First-principles data

Formula & Theory & Remark & Formation energy of the Ti self-interstitial [eV] \\
\hline
Ti self-diffusion along the (11-21)[1-100] STGB in hcp Ti & RPBE & the same calculation in r2SCAN missed its lab check; not relaxed in its magnetic state & 1.91 \\